Calculated properties

Formula & Case & Functional & Remark & (0/−) thermodynamic transition level above the valence band edge [eV] & Linear pressure coefficient of ε(0/-1) − E$_{VBM}$ [meV/GPa] & d[E$_{C}$ − ε(0/-1)]/dP [meV/GPa] \\
\hline
low quartz (silica) & Sb incorporated on the Si sublattice ($\mathrm{Sb_{Si}}$), in its lowest form at each charge & DFT (r2SCAN) & not checked against measurements & 3.31 & 87 & 6 \\